Computed values

ordered Mg0.5Hg0.5Se0.25Te0.75 (Pmm2) by DFT-PBE → unit-cell parameter a 4.596 angstrom, unit-cell parameter b 9.202 angstrom, lattice parameter c 6.387 angstrom
ordered Hf0.75Zr0.25N (Pm-3m), V_Hf[0] defect, 32-atom host supercell, chemical potentials taken from the elemental phases by PET-MAD-S 1.6 (machine-learned potential) → ΔE_f 1.8 eV